First-principles data

Formula  Symmetry  Case  experimental value  Theory  Remark  Result
Al1 Ga1 In1 Te3  #8  -  -  HSE06+D3  -  ρ_calc 4.998 g/cm^3; average nearest-neighbor distance ⟨d_NN⟩ 2.624 Å; length of lattice vector a 18.12 Å; lattice parameter b 4.158 Å; unit-cell parameter c 10.86 Å; conventional unit-cell parameter β 105.1 °
Au2 Ba1 Ga2  #129  neutral missing Ba atom, relative to the pure elements, supercell of 40 atoms  -  DFT-PBEsol  -  ΔE_f 3.35 eV
Al1 B1 P2  #31  (100) surface plane, 15.5 Å thick  -  HISS  doubtful: it includes the strain energy of another functional's geometry  surface energy per unit area 0.56 J/m2
orthorhombic magnesium germanium nitride  #33  Ti atom occupying a Ge lattice site, 1 out of 8  -  MACE-MPA-0+D3(BJ) (machine-learned potential)  -  substitution energy E_sub -2.30 eV
Cd2 O3 Zn1  #44  -  -  MACE-MPA-0 (machine-learned potential)  -  G_H 23.45 GPa; Young's modulus (Voigt–Reuss–Hill average) 65.38 GPa; ν (Hill average) 0.394
Bi1 Sb3 Se6  #11  (010) surface plane, 8.0 Å thick  -  DFT-HSE06  -  calculated band gap 1.63 eV
F6 Li2 V1  #136  neutral Li self-interstitial, calculated in a cell of 36 atoms  -  PBEsol+U  -  calculated HOMO-LUMO energy gap ΔE_HL 0.000 eV
Au1 Cu1 In1 Sn3  #156  neutral missing Au atom (next to 1 Au, 1 Cu and 6 Sn), calculated in a cell of 36 atoms  -  DFT-r2SCAN  -  electronic DOS in a window of about ±0.4 eV centered on the Fermi energy 0.373 states/eV per atom
Nb4 Rh1 Ti4  #139  (100) surface plane, 9.6 Å thick  -  PET-MAD-S 1.6 (machine-learned potential)  -  surface energy per unit area 2.28 J/m2
Mg3 Mo1 N4  #12  neutral missing Mg atom (site 2 of 2), relative to the pure elements, supercell of 48 atoms  -  DFT-HSE06  doubtful: it includes the strain energy of another functional's geometry  ΔE_f 6.85 eV
Chevrel phase CaMo6Se8  -  I atom occupying a Se lattice site (next to 1 Ca and 3 Mo), 1 out of 16  -  DFT-r2SCAN  -  length of lattice vector a 9.635 Å; unit-cell parameter c 12.06 Å; mean distance between the dopant and its 4 nearest neighbours 2.785 Å; ΔV_atom/V_atom 1.740 %
Ag3 Au3 O4  #166  -  -  AM05  -  ΔH_f 0.08 eV per atom
Ti2MoNi9  P4/mmm  neutral Ni-on-Ti antisite, 48-atom cell, from the pure elements  -  DFT (LDA)  doubtful: it includes the strain energy of another functional's geometry  ΔE_f 1.04 eV
C4 Hf1 Ta4 V1  #10  neutral missing Ta atom (site 1 of 2), calculated in a cell of 30 atoms  -  DFT (LDA)  -  electronic DOS in a window of about ±0.4 eV centered on the Fermi energy 0.394 states/eV per atom
Zr3SeTe5  P3m1  neutral Zr vacancy (site 3 of 3), 36-atom cell  -  rVV10  -  electronic DOS in a window of about ±0.4 eV centered on the Fermi energy 0.441 states/eV per atom
S1 Te1 W1  #51  two-dimensional crystal, 1L  -  HSE06+D3  -  average nearest-neighbor distance ⟨d_NN⟩ 2.492 Å; thickness excluding van der Waals radii 3.699 Å; length of lattice vector a 3.322 Å; lattice parameter b 5.703 Å
Mn4OsGe  Cmmm  -  -  DFT-HSE06  -  net spin moment 2.51 μB per atom
ordered Sc0.5Al0.5N  #25  -  -  r²SCAN-L  -  calculated width of the largest electronic gap close to E_F 1.063 eV; calculated HOMO-LUMO energy gap ΔE_HL 1.063 eV
ordered Sr0.75Ca0.25Ag  #123  -  -  HISS  -  electronic DOS in a window of about ±0.4 eV centered on the Fermi energy 0.606 states/eV per atom
Nb6 Pt1 W1  #139  (100) surface plane, 6.9 Å thick  -  DFT-HSE06  -  electronic DOS in a window of about ±0.2 eV centered on the Fermi energy 0.887 states/eV per atom
Cr1 Mo2 N4 Ru1  #156  neutral Cr on the Mo site (site 2 of 2), calculated in a cell of 32 atoms  -  DFT-r2SCAN  -  average outward breathing displacement of the defect's nearest neighbours -0.052 Å; largest atomic shift in the host crystal 0.113 Å
TiVMo6  P4/mmm  W substituting for V, 1 in 4  -  DFT-HSE06  -  electronic DOS in a window of about ±0.4 eV centered on the Fermi energy 0.477 states/eV per atom
CaIn2S4  I422  -  CaIn2S4 (Fd-3m): optical gap = 2.03 eV (powder, direct, hydrothermal microspheres, UV-Vis DRS Tauc plot)  TPSS  -  calculated band gap 2.25 eV
La3 Sc1 Se8 Y3  #166  neutral Sc on the La site, calculated in a cell of 30 atoms  -  DFT-HSE06  -  electronic DOS in a window of about ±0.4 eV centered on the Fermi energy 0.423 states/eV per atom
Ni4 Ti1  #87  (110) surface plane, 4.0 Å thick  -  r²SCAN+rVV10  -  surface energy per unit area 3.07 J/m2
K1 Na1 Pd1 S2  #36  neutral missing Pd atom, relative to the pure elements, supercell of 50 atoms  -  DFT-PBEsol  -  ΔE_f 2.95 eV
YFBr2  P63/mmc  sheet, 2 layers  -  HSE06+D3  -  ionisation energy 8.35 eV
CuAu-type copper indium sulfide  -  Li atom occupying a Cu lattice site, 1 out of 8  -  DFT-r2SCAN  -  length of lattice vector a 3.940 Å; unit-cell parameter c 5.509 Å; mean distance between the dopant and its 4 nearest neighbours 2.406 Å; ΔV_atom/V_atom 0.751 %
SrAsH  P21/m  (110) surface, 9.5 Å film  -  HISS  -  ionisation energy 4.21 eV
GeTe2  I-42d  -  -  DFT-HSE06  -  calculated E_g^dir 0.917 eV
MnCr2Se4  P-1  neutral Cr vacancy, 28-atom cell  -  DFT-PBEsol  doubtful: the moment doesn't fit the electron count, so bands are partly filled on this k-mesh  total magnetization of the cell 2.224 μ_B; maximum local spin moment 3.673 μ_B
Bi1 Ti1 Zn1  -  (001) slab, approximately 14 Å in thickness, {001}-oriented with respect to the parent tetragonal axes  -  SOGGA  -  electronic DOS in a window of about ±0.2 eV centered on the Fermi energy 0.641 states/eV per atom